1. cyclo[CCH2CH2CHCHCH2CH2CH] on Al-terminated θ-CuAl2(001): RPBE//rev-vdW-DF2 (remark: the same calculation in rev-vdW-DF2 missed its lab check) formation energy (against CH4(g) and H2(g)) 9.50 eV
2. gas-phase ligand-exchange reaction Rh(CH2CHCH2)(CO)2 + Si2H6 → RhH(CO)2 + CH2CHCH2SiH2SiH3: CCSD(T)//ωB97X-D3(BJ) (remark: not checked against measurements) reaction enthalpy at 298 K 125.1 kJ/mol